First-principles data

Within DFT-PBEsol, a (010) slab of CsNa2F3 (Immm) (film 4.6 angstroms in thickness) is found to have an E_surf of 0.26 J/m².
Within DFT-r2SCAN, the (110) surface of Ag2GeTe3 (Cmc21) (13.2 Å film) is found to have an E_surf of 0.21 J/m².
Within SevenNet-l3i5 (machine-learned potential), the (100) surface of BaAg2SiSe2Te2 (C2) (11.0 Å film) is found to have an E_surf of 0.13 J/m².
Within WC, a (100) slab of Ni3Ge (I4/mmm) (film 3.6 angstroms in thickness) (remark: doubtful: it includes the strain energy of another functional's geometry) is found to have an E_surf of 2.11 J/m².
Within SevenNet-l3i5 (machine-learned potential), the (110) surface of BaCa3Ge2 (Pmc21) (4.3 Å film) is found to have an E_surf of 0.42 J/m².
The (110) surface of CeSiO4 (I41/amd) (4.9 Å film) was studied in DFT-PBEsol, where its E_surf equals 0.95 J/m².
The (10-10) surface of LaPtPdIn (P63mc) (12.0 Å film) was studied in optB86b-vdW (remark: doubtful: it includes the strain energy of another functional's geometry), where its E_surf equals 1.54 J/m².
A (110) slab of CaLaCuGa (F-43m) (film 7.7 angstroms in thickness) was studied in DFT-PBEsol, where its E_surf equals 0.87 J/m².
A (001) slab of Ir2O2F3 (C2/c) (film 8.1 angstroms in thickness) was studied in SevenNet-0 (machine-learned potential), where its E_surf equals 0.90 J/m².
A (10-10) slab of Mg4Pt2PdAu (R-3m) (film 6.5 angstroms in thickness) was studied in DFT-r2SCAN, where its E_surf equals 1.34 J/m².
The (001) surface of Y6CoCu5 (Immm) (21.6 Å film) was studied in r2SCAN+rVV10 (remark: doubtful: it includes the strain energy of another functional's geometry), where its E_surf equals 1.30 J/m².
Within r2SCAN+D3(BJ), a (110) slab of Ga2PSb (I-42d) (film 8.2 angstroms in thickness) is found to have an E_surf of 0.84 J/m².
The (110) surface of LiCu2Si (Fm-3m) (8.0 Å film) was studied in WC (remark: doubtful: it includes the strain energy of another functional's geometry), where its E_surf equals 1.15 J/m².
Within HISS+SOC, the (11-20) surface of In4PAsSb2 (P3m1) (4.4 Å film) (remark: doubtful: it includes the strain energy of another functional's geometry) is found to have an E_surf of 0.38 J/m².
Within PET-OMat-S (machine-learned potential), a (100) slab of ScNiP (Pnma) (film 6.3 angstroms in thickness) is found to have an E_surf of 1.83 J/m².
The (10-10) surface of Zr2CuZn6 (P-3m1) (9.3 Å film) was studied in HSEsol+SOC (remark: doubtful: it includes the strain energy of another functional's geometry), where its E_surf equals 1.58 J/m².
Within PET-OMAD-S (machine-learned potential), a (11-20) slab of InAl3BAs5 (R3m) (film 7.9 angstroms in thickness) is found to have an E_surf of 0.53 J/m².
Within DFT-r2SCAN, a (11-20) slab of In4NP3 (P3m1) (film 10.0 angstroms in thickness) is found to have an E_surf of 0.47 J/m².
A (001) slab of PrNiGe2 (Cmcm) (film 4.2 angstroms in thickness) was studied in DFT-PBEsol, where its E_surf equals 1.31 J/m².
Within DFT-r2SCAN, a (110) slab of La2NiGa6 (Fm-3m) (film 12.5 angstroms in thickness) is found to have an E_surf of 1.07 J/m².
Within DFT-HSE06, the (100) surface of CaPd4In2 (P42/mnm) (11.7 Å film) (remark: doubtful: it includes the strain energy of another functional's geometry) is found to have an E_surf of 0.98 J/m².
Within DFT-PBEsol, a (110) slab of TiNbMnRu (F-43m) (film 6.5 angstroms in thickness) is found to have an E_surf of 2.87 J/m².
A (110) slab of Heusler ScPd2Sn (Fm-3m) (film 11.5 angstroms in thickness) was studied in DFT (LDA) (remark: doubtful: it includes the strain energy of another functional's geometry), where its E_surf equals 1.39 J/m².
The (10-11) surface of Sn4SbP2 (R-3m) (3.5 Å film) was studied in DFT-HSE06 (remark: doubtful: it includes the strain energy of another functional's geometry), where its E_surf equals 0.52 J/m².